Relaxed structures from a DFT study of the etch step HCl(g) → Cl (on 1 W) + H (on 1 O) (HCl splitting its H-Cl bond, starting over W and O) on bare monoclinic WO3(001)

They can include metastable forms and reference structures, such as a clean host or a free molecule. Learned potentials proposed many of the starting structures, and made any amorphous part.

A slab (ClHO96W32), relaxed in r2SCAN+rVV10 with the first 64 atoms held:
130
Lattice="10.4162 0 0 -0.0416 10.4161 0 0 0 30" pbc="T T F"
O 4.424 1.112 6
O 9.318 1.441 6.007
O 9.612 6.32 6
O 4.089 6.649 6.007
W 4.149 1.048 7.661
W 9.277 1.123 7.662
O 8.126 4.812 7.746
O 2.88 4.854 7.699
W 4.048 6.331 7.662
W 9.336 6.256 7.661
O 2.897 10.02 7.746
O 8.067 10.062 7.699
O 2.665 2.281 7.782
O 5.561 5.127 7.781
O 7.852 7.489 7.782
O 0.332 10.335 7.781
O 7.856 2.3 8.171
O 0.109 2.528 8.24
O 5.28 2.561 8.194
O 0.368 5.108 8.168
O 2.628 7.508 8.171
O 5.297 7.737 8.24
O 0.051 7.769 8.194
O 5.555 10.316 8.168
W 1.564 3.659 8.407
W 6.673 3.763 8.408
W 6.751 8.867 8.407
W 1.444 8.971 8.408
O 9.296 0.739 9.964
O 3.805 1.02 9.976
O 4.067 5.947 9.964
O 8.992 6.228 9.976
O 1.916 3.687 10.095
O 6.723 4.072 10.104
O 7.103 8.895 10.095
O 1.494 9.28 10.104
W 4.215 0.994 11.665
W 9.344 1.102 11.664
O 0.459 2.131 11.727
O 5.624 2.179 11.666
O 8.207 2.538 11.728
O 0.05 4.708 11.725
W 9.402 6.202 11.665
W 4.115 6.31 11.664
O 5.646 7.339 11.727
O 0.395 7.387 11.666
O 2.979 7.746 11.728
O 5.237 9.916 11.725
O 3.039 2.491 12.233
O 5.211 4.751 12.222
O 2.626 5.152 12.223
O 8.226 7.699 12.233
O -0.018 9.959 12.222
O 7.813 10.36 12.223
W 1.601 3.622 12.293
W 6.707 3.693 12.293
O 7.883 5.107 12.284
W 6.788 8.83 12.293
W 1.478 8.902 12.293
O 2.654 10.315 12.284
O 4.554 1.029 13.857
O 9.432 1.367 13.868
O 9.741 6.237 13.857
O 4.203 6.575 13.868
O 6.739 3.25 13.975
O 1.203 3.587 13.987
O 1.51 8.461 13.978
O 6.392 8.791 13.987
W 9.465 0.917 15.549
W 4.156 0.984 15.55
W 4.239 6.123 15.548
O 8.254 9.923 15.549
O 2.722 2.127 15.611
O 3.069 4.715 15.55
O 8.326 4.668 15.611
O 5.748 5.084 15.613
W 9.347 6.188 15.558
O 7.92 7.337 15.637
O 3.096 9.876 15.604
O 0.516 10.291 15.621
O 7.968 2.082 16.111
O 5.293 2.492 16.124
O 0.497 5.124 16.111
O 2.743 7.292 16.116
O 0.076 7.699 16.133
O 5.677 10.336 16.098
O 0.132 2.441 16.183
W 6.822 3.509 16.175
W 1.544 3.613 16.176
O 5.322 7.649 16.179
W 1.598 8.718 16.175
W 6.726 8.828 16.176
O 9.445 0.537 17.724
O 3.846 0.908 17.744
O 4.235 5.739 17.727
O 9.062 6.103 17.768
O 1.97 3.589 17.862
O 6.879 3.882 17.873
O 7.113 8.839 17.869
O 1.673 9.107 17.876
W 9.505 0.844 19.421
W 4.208 0.97 19.431
W 4.286 6.043 19.425
W 9.412 6.177 19.465
O 0.455 7.308 19.496
O 0.49 2.032 19.646
O 5.663 2.077 19.568
O 0.17 4.684 19.631
O 3.102 7.534 19.64
O 8.334 2.325 19.652
O 5.66 7.256 19.66
O 5.328 9.918 19.718
O 5.375 4.675 20.047
O 8.274 7.578 19.965
O 0.147 9.88 20.023
O 3.107 2.333 20.057
O 2.815 5.024 20.095
O 8.049 4.976 20.128
W 1.693 8.706 20.11
O 7.998 10.243 20.105
W 6.923 3.497 20.161
W 1.606 3.569 20.163
W 6.802 8.78 20.177
O 2.826 10.181 20.169
O 6.867 3.164 21.815
O 1.33 3.501 21.825
O 1.555 8.299 21.771
O 6.572 8.677 21.845
H 0.431 7.183 22.211
Cl 9.878 6.27 22.275

A slab (ClHO96W32), relaxed in r2SCAN+rVV10 with the first 64 atoms held:
130
Lattice="10.4162 0 0 -0.0416 10.4161 0 0 0 30" pbc="T T F"
O 4.424 1.112 6
O 9.318 1.441 6.007
O 9.612 6.32 6
O 4.089 6.649 6.007
W 4.149 1.048 7.661
W 9.277 1.123 7.662
O 8.126 4.812 7.746
O 2.88 4.854 7.699
W 4.048 6.331 7.662
W 9.336 6.256 7.661
O 2.897 10.02 7.746
O 8.067 10.062 7.699
O 2.665 2.281 7.782
O 5.561 5.127 7.781
O 7.852 7.489 7.782
O 0.332 10.335 7.781
O 7.856 2.3 8.171
O 0.109 2.528 8.24
O 5.28 2.561 8.194
O 0.368 5.108 8.168
O 2.628 7.508 8.171
O 5.297 7.737 8.24
O 0.051 7.769 8.194
O 5.555 10.316 8.168
W 1.564 3.659 8.407
W 6.673 3.763 8.408
W 6.751 8.867 8.407
W 1.444 8.971 8.408
O 9.296 0.739 9.964
O 3.805 1.02 9.976
O 4.067 5.947 9.964
O 8.992 6.228 9.976
O 1.916 3.687 10.095
O 6.723 4.072 10.104
O 7.103 8.895 10.095
O 1.494 9.28 10.104
W 4.215 0.994 11.665
W 9.344 1.102 11.664
O 0.459 2.131 11.727
O 5.624 2.179 11.666
O 8.207 2.538 11.728
O 0.05 4.708 11.725
W 9.402 6.202 11.665
W 4.115 6.31 11.664
O 5.646 7.339 11.727
O 0.395 7.387 11.666
O 2.979 7.746 11.728
O 5.237 9.916 11.725
O 3.039 2.491 12.233
O 5.211 4.751 12.222
O 2.626 5.152 12.223
O 8.226 7.699 12.233
O -0.018 9.959 12.222
O 7.813 10.36 12.223
W 1.601 3.622 12.293
W 6.707 3.693 12.293
O 7.883 5.107 12.284
W 6.788 8.83 12.293
W 1.478 8.902 12.293
O 2.654 10.315 12.284
O 4.554 1.029 13.857
O 9.432 1.367 13.868
O 9.741 6.237 13.857
O 4.203 6.575 13.868
O 6.744 3.256 13.977
O 1.203 3.591 13.989
O 1.512 8.464 13.976
O 6.389 8.798 13.987
W 9.461 0.919 15.55
W 4.154 0.993 15.549
W 4.235 6.128 15.55
O 8.25 9.927 15.547
O 2.717 2.126 15.604
O 3.068 4.716 15.553
O 8.326 4.679 15.641
O 5.744 5.088 15.62
W 9.345 6.205 15.558
O 7.913 7.342 15.615
O 3.096 9.879 15.615
O 0.512 10.296 15.627
O 7.967 2.087 16.112
O 5.29 2.494 16.105
O 0.495 5.125 16.122
O 2.741 7.293 16.113
O 0.073 7.704 16.118
O 5.674 10.337 16.116
O 0.13 2.446 16.182
W 6.82 3.514 16.177
W 1.539 3.618 16.172
O 5.322 7.652 16.181
W 1.6 8.726 16.181
W 6.725 8.832 16.178
O 9.432 0.543 17.73
O 3.842 0.939 17.749
O 4.222 5.762 17.728
O 9.062 6.176 17.771
O 1.974 3.578 17.862
O 6.841 3.859 17.879
O 7.147 8.82 17.865
O 1.662 9.097 17.879
W 4.199 0.923 19.437
W 9.495 0.857 19.426
W 4.282 6.077 19.423
O 0.165 4.681 19.549
W 9.413 6.144 19.467
O 0.474 2.051 19.622
O 0.446 7.308 19.587
O 5.678 7.267 19.613
O 5.337 9.916 19.641
O 5.62 2.091 19.652
O 8.307 2.324 19.678
O 3.107 7.548 19.704
O 8.013 4.979 20.047
O 3.081 2.343 20.095
W 1.638 3.56 20.116
O 5.348 4.705 20.076
O 2.788 5.036 20.051
O 8.291 7.568 20.06
O 0.135 9.907 20.057
O 7.986 10.246 20.105
W 6.884 3.496 20.174
W 1.659 8.698 20.18
W 6.831 8.762 20.169
O 2.815 10.205 20.15
O 6.886 3.231 21.84
O 1.246 3.608 21.782
O 1.613 8.407 21.84
O 6.51 8.7 21.824
H 0.214 4.908 22.254
Cl 9.849 5.973 22.305

A slab (ClHO96W32), relaxed in r2SCAN+rVV10 with the first 64 atoms held:
130
Lattice="10.4162 0 0 -0.0416 10.4161 0 0 0 30" pbc="T T F"
O 4.424 1.112 6
O 9.318 1.441 6.007
O 9.612 6.32 6
O 4.089 6.649 6.007
W 4.149 1.048 7.661
W 9.277 1.123 7.662
O 8.126 4.812 7.746
O 2.88 4.854 7.699
W 4.048 6.331 7.662
W 9.336 6.256 7.661
O 2.897 10.02 7.746
O 8.067 10.062 7.699
O 2.665 2.281 7.782
O 5.561 5.127 7.781
O 7.852 7.489 7.782
O 0.332 10.335 7.781
O 7.856 2.3 8.171
O 0.109 2.528 8.24
O 5.28 2.561 8.194
O 0.368 5.108 8.168
O 2.628 7.508 8.171
O 5.297 7.737 8.24
O 0.051 7.769 8.194
O 5.555 10.316 8.168
W 1.564 3.659 8.407
W 6.673 3.763 8.408
W 6.751 8.867 8.407
W 1.444 8.971 8.408
O 9.296 0.739 9.964
O 3.805 1.02 9.976
O 4.067 5.947 9.964
O 8.992 6.228 9.976
O 1.916 3.687 10.095
O 6.723 4.072 10.104
O 7.103 8.895 10.095
O 1.494 9.28 10.104
W 4.215 0.994 11.665
W 9.344 1.102 11.664
O 0.459 2.131 11.727
O 5.624 2.179 11.666
O 8.207 2.538 11.728
O 0.05 4.708 11.725
W 9.402 6.202 11.665
W 4.115 6.31 11.664
O 5.646 7.339 11.727
O 0.395 7.387 11.666
O 2.979 7.746 11.728
O 5.237 9.916 11.725
O 3.039 2.491 12.233
O 5.211 4.751 12.222
O 2.626 5.152 12.223
O 8.226 7.699 12.233
O -0.018 9.959 12.222
O 7.813 10.36 12.223
W 1.601 3.622 12.293
W 6.707 3.693 12.293
O 7.883 5.107 12.284
W 6.788 8.83 12.293
W 1.478 8.902 12.293
O 2.654 10.315 12.284
O 4.554 1.029 13.857
O 9.432 1.367 13.868
O 9.741 6.237 13.857
O 4.203 6.575 13.868
O 6.739 3.255 13.977
O 1.203 3.59 13.987
O 1.51 8.462 13.977
O 6.391 8.796 13.987
W 9.465 0.92 15.55
W 4.153 0.988 15.549
O 2.721 2.131 15.609
O 3.066 4.719 15.556
O 8.322 4.675 15.623
O 5.743 5.086 15.627
W 4.236 6.129 15.55
W 9.344 6.196 15.555
O 7.916 7.343 15.625
O 3.093 9.881 15.611
O 8.251 9.928 15.553
O 0.512 10.292 15.625
O 7.969 2.086 16.112
O 5.294 2.493 16.118
O 0.49 5.125 16.115
O 2.743 7.294 16.113
O 0.073 7.7 16.127
O 5.672 10.337 16.108
O 0.132 2.442 16.182
W 6.821 3.511 16.18
W 1.541 3.618 16.178
O 5.321 7.651 16.181
W 1.596 8.721 16.18
W 6.725 8.832 16.179
O 9.441 0.541 17.735
O 3.84 0.932 17.746
O 4.217 5.757 17.741
O 9.05 6.138 17.759
O 1.962 3.593 17.866
O 6.869 3.866 17.882
O 7.124 8.831 17.87
O 1.665 9.095 17.878
W 9.472 0.888 19.425
W 4.138 1 19.444
W 4.244 6.099 19.432
W 9.344 6.219 19.462
O 0.156 2.361 19.588
O 0.41 5.024 19.625
O 0.116 7.627 19.61
O 5.333 7.576 19.609
O 7.997 2.066 19.685
O 5.333 2.395 19.675
O 2.768 7.281 19.685
O 5.572 10.244 19.693
O 7.929 7.309 19.998
O 2.763 2.092 20.059
O 8.298 4.722 20.069
O 3.053 4.774 20.145
O 5.624 5.014 20.055
O 3.072 9.948 20.124
O 8.238 9.983 20.143
O 0.395 10.226 20.051
W 6.865 3.519 20.172
W 1.563 3.624 20.159
W 1.635 8.731 20.17
W 6.754 8.827 20.175
O 6.828 3.288 21.848
O 1.219 3.583 21.812
O 1.527 8.449 21.832
O 6.463 8.758 21.836
Cl 9.745 6.269 22.387
H 9.064 5.191 22.56

A slab (ClHO96W32), relaxed in r2SCAN+rVV10 with the first 64 atoms held:
130
Lattice="10.4162 0 0 -0.0416 10.4161 0 0 0 30" pbc="T T F"
O 4.424 1.112 6
O 9.318 1.441 6.007
O 9.612 6.32 6
O 4.089 6.649 6.007
W 4.149 1.048 7.661
W 9.277 1.123 7.662
O 8.126 4.812 7.746
O 2.88 4.854 7.699
W 4.048 6.331 7.662
W 9.336 6.256 7.661
O 2.897 10.02 7.746
O 8.067 10.062 7.699
O 2.665 2.281 7.782
O 5.561 5.127 7.781
O 7.852 7.489 7.782
O 0.332 10.335 7.781
O 7.856 2.3 8.171
O 0.109 2.528 8.24
O 5.28 2.561 8.194
O 0.368 5.108 8.168
O 2.628 7.508 8.171
O 5.297 7.737 8.24
O 0.051 7.769 8.194
O 5.555 10.316 8.168
W 1.564 3.659 8.407
W 6.673 3.763 8.408
W 6.751 8.867 8.407
W 1.444 8.971 8.408
O 9.296 0.739 9.964
O 3.805 1.02 9.976
O 4.067 5.947 9.964
O 8.992 6.228 9.976
O 1.916 3.687 10.095
O 6.723 4.072 10.104
O 7.103 8.895 10.095
O 1.494 9.28 10.104
W 4.215 0.994 11.665
W 9.344 1.102 11.664
O 0.459 2.131 11.727
O 5.624 2.179 11.666
O 8.207 2.538 11.728
O 0.05 4.708 11.725
W 9.402 6.202 11.665
W 4.115 6.31 11.664
O 5.646 7.339 11.727
O 0.395 7.387 11.666
O 2.979 7.746 11.728
O 5.237 9.916 11.725
O 3.039 2.491 12.233
O 5.211 4.751 12.222
O 2.626 5.152 12.223
O 8.226 7.699 12.233
O -0.018 9.959 12.222
O 7.813 10.36 12.223
W 1.601 3.622 12.293
W 6.707 3.693 12.293
O 7.883 5.107 12.284
W 6.788 8.83 12.293
W 1.478 8.902 12.293
O 2.654 10.315 12.284
O 4.554 1.029 13.857
O 9.432 1.367 13.868
O 9.741 6.237 13.857
O 4.203 6.575 13.868
O 6.741 3.24 13.972
O 1.202 3.586 13.986
O 1.516 8.46 13.981
O 6.393 8.787 13.986
W 9.471 0.91 15.547
W 4.157 0.986 15.548
O 3.077 4.711 15.543
W 4.253 6.112 15.545
O 8.261 9.915 15.545
O 2.718 2.119 15.599
O 8.335 4.658 15.603
O 5.761 5.081 15.589
W 9.346 6.179 15.568
O 3.104 9.869 15.597
O 0.526 10.291 15.609
O 7.923 7.332 15.651
O 7.966 2.07 16.109
O 5.288 2.495 16.119
O 0.508 5.124 16.108
O 2.744 7.288 16.121
O 0.086 7.707 16.127
O 5.681 10.34 16.083
O 0.131 2.441 16.18
W 6.828 3.499 16.164
W 1.546 3.609 16.169
O 5.321 7.647 16.171
W 1.607 8.712 16.153
W 6.725 8.829 16.172
O 9.452 0.529 17.708
O 3.851 0.904 17.74
O 4.269 5.721 17.71
O 1.993 3.572 17.848
O 9.1 6.102 17.776
O 6.881 3.883 17.855
O 7.083 8.859 17.868
O 1.686 9.123 17.871
W 9.51 0.825 19.408
W 4.226 0.992 19.425
W 4.304 6.005 19.413
O 0.491 7.325 19.399
O 5.694 2.068 19.52
W 9.431 6.195 19.501
O 0.511 2.01 19.648
O 8.368 2.337 19.625
O 0.186 4.664 19.574
O 3.125 7.558 19.558
O 5.652 7.247 19.698
O 5.309 9.923 19.765
O 8.269 7.612 19.898
O 5.379 4.646 20.02
W 1.723 8.703 19.963
O 0.146 9.857 19.975
O 3.135 2.342 20.062
W 6.96 3.49 20.137
W 1.587 3.566 20.139
O 2.815 5.044 20.067
O 8.033 4.983 20.077
O 2.803 10.182 20.143
O 7.99 10.26 20.088
W 6.797 8.778 20.181
O 1.525 8.226 21.683
O 6.892 3.152 21.789
O 1.321 3.522 21.801
O 6.619 8.67 21.853
Cl 9.907 6.289 22.012
H 0.81 7.515 21.967

A slab (ClHO96W32), relaxed in r2SCAN+rVV10 with the first 64 atoms held:
130
Lattice="10.4162 0 0 -0.0416 10.4161 0 0 0 30" pbc="T T F"
O 4.424 1.112 6
O 9.318 1.441 6.007
O 9.612 6.32 6
O 4.089 6.649 6.007
W 4.149 1.048 7.661
W 9.277 1.123 7.662
O 8.126 4.812 7.746
O 2.88 4.854 7.699
W 4.048 6.331 7.662
W 9.336 6.256 7.661
O 2.897 10.02 7.746
O 8.067 10.062 7.699
O 2.665 2.281 7.782
O 5.561 5.127 7.781
O 7.852 7.489 7.782
O 0.332 10.335 7.781
O 7.856 2.3 8.171
O 0.109 2.528 8.24
O 5.28 2.561 8.194
O 0.368 5.108 8.168
O 2.628 7.508 8.171
O 5.297 7.737 8.24
O 0.051 7.769 8.194
O 5.555 10.316 8.168
W 1.564 3.659 8.407
W 6.673 3.763 8.408
W 6.751 8.867 8.407
W 1.444 8.971 8.408
O 9.296 0.739 9.964
O 3.805 1.02 9.976
O 4.067 5.947 9.964
O 8.992 6.228 9.976
O 1.916 3.687 10.095
O 6.723 4.072 10.104
O 7.103 8.895 10.095
O 1.494 9.28 10.104
W 4.215 0.994 11.665
W 9.344 1.102 11.664
O 0.459 2.131 11.727
O 5.624 2.179 11.666
O 8.207 2.538 11.728
O 0.05 4.708 11.725
W 9.402 6.202 11.665
W 4.115 6.31 11.664
O 5.646 7.339 11.727
O 0.395 7.387 11.666
O 2.979 7.746 11.728
O 5.237 9.916 11.725
O 3.039 2.491 12.233
O 5.211 4.751 12.222
O 2.626 5.152 12.223
O 8.226 7.699 12.233
O -0.018 9.959 12.222
O 7.813 10.36 12.223
W 1.601 3.622 12.293
W 6.707 3.693 12.293
O 7.883 5.107 12.284
W 6.788 8.83 12.293
W 1.478 8.902 12.293
O 2.654 10.315 12.284
O 4.554 1.029 13.857
O 9.432 1.367 13.868
O 9.741 6.237 13.857
O 4.203 6.575 13.868
O 6.755 3.25 13.974
O 1.199 3.596 13.991
O 1.521 8.461 13.974
O 6.384 8.8 13.986
W 9.467 0.905 15.546
W 4.151 1.007 15.547
W 4.249 6.121 15.547
O 8.249 9.921 15.531
O 2.703 2.124 15.57
O 3.079 4.707 15.553
O 5.759 5.088 15.598
W 9.343 6.22 15.57
O 7.909 7.342 15.618
O 3.103 9.88 15.618
O 0.518 10.292 15.614
O 8.336 4.678 15.659
O 7.968 2.075 16.115
O 5.286 2.503 16.077
W 1.534 3.617 16.143
O 0.508 5.121 16.119
O 2.748 7.281 16.118
O 0.083 7.709 16.105
O 5.667 10.347 16.117
O 0.128 2.447 16.175
W 6.834 3.509 16.165
O 5.321 7.655 16.175
W 1.621 8.722 16.177
W 6.715 8.845 16.171
O 9.447 0.507 17.716
O 3.813 1 17.74
O 4.274 5.753 17.715
O 1.987 3.552 17.846
O 9.11 6.205 17.789
O 6.817 3.838 17.867
O 7.132 8.851 17.856
O 1.682 9.102 17.871
W 9.523 0.823 19.412
W 4.142 0.996 19.436
W 4.333 6.062 19.413
O 0.172 4.653 19.455
W 9.361 6.255 19.53
O 0.495 7.307 19.543
O 0.511 2.022 19.576
O 5.714 7.268 19.602
O 5.302 9.938 19.641
O 5.634 2.076 19.66
O 8.35 2.326 19.654
O 3.159 7.542 19.727
W 1.571 3.626 19.951
O 2.781 5.033 19.958
O 7.988 4.987 19.954
O 8.28 7.652 19.986
O 0.139 9.883 20.045
O 3.069 2.379 20.079
W 6.928 3.474 20.148
O 5.352 4.692 20.083
O 2.813 10.214 20.132
O 7.976 10.275 20.098
W 1.696 8.666 20.171
W 6.752 8.848 20.152
O 1.166 3.698 21.712
O 6.955 3.24 21.819
O 1.63 8.391 21.83
O 6.481 8.739 21.813
H 0.524 4.438 22.019
Cl 9.826 5.964 22
